First-principles data

tetragonal Cd3Pt4Li [I4/mmm]; r²SCAN; formation enthalpy -0.4 eV atom⁻¹
tetragonal BaCu2B2 [I4/mmm]; MACE-MPA-0 (machine-learned potential); formation enthalpy 0.3 eV atom⁻¹
MgAl2Se4 [I-42m]; TM; formation enthalpy -0.9 eV atom⁻¹
tetragonal Hg3ZnTe4 [I-42m]; GAM; formation enthalpy -0.1 eV atom⁻¹
monoclinic Sr5N2S2 [C2/m]; HSE; formation enthalpy -1.2 eV atom⁻¹
triclinic Cd2MgZn3Se6 [P1]; GGA-PBEsol; formation enthalpy -0.7 eV atom⁻¹
monoclinic NaLi2AgSr2S4 [Cm]; r²SCAN+rVV10 (remark: doubtful: it includes the strain energy of another functional's geometry); formation enthalpy -1.7 eV atom⁻¹
SrZnSn [P63/mmc]; r²SCAN; formation enthalpy -0.6 eV atom⁻¹
orthorhombic YGaAlAs3 [C2221]; r²SCAN; formation enthalpy -0.7 eV atom⁻¹
Pt4Si3Ge [Pm]; AM05 (remark: doubtful: it includes the strain energy of another functional's geometry); formation enthalpy -0.7 eV atom⁻¹
cubic MnFePtGa [F-43m]; TM; formation enthalpy -0.3 eV atom⁻¹
Y6CoO12 [R-3]; GGA-PBEsol; formation enthalpy -3.0 eV atom⁻¹